Calculated properties

ZrV2Te4 (Cm)
functional: PBEsol+DMFT
largest local d moment surviving at long times in the paramagnet: 3.007 μB
max. d-shell μ_inst: 3.216 μB

Cd5FeZr6 (#71), at 6 GPa
functional: HSE06
theoretical band gap E_g: 0.00 eV